Calculated properties

Calculations on the CuAl(20-1) surface Cu vacancy (C2/m, Al/Cu-terminated) (most stable displacive 1×1 reconstruction found, indexed in the β = 125° cell) with r²SCAN + transition-state theory with r²SCAN vibrations (remark: this method missed its lab check on pure metals' adatoms; a lower path may exist; this form of the face wouldn't be stable in equilibrium) yield a log10 D_defect (cm²/s) at 300 °C, ⊥ [0-10] of -14.9. With r²SCAN + transition-state theory with r²SCAN vibrations, we obtain for a missing silicon atom in orthorhombic titanium disilicide (space group Cmcm, orthorhombic) (remark: this method missed its lab check on diffusion in compounds) a base-10 logarithm of the a-axis defect diffusivity in cm²/s at 300 °C of -10.1.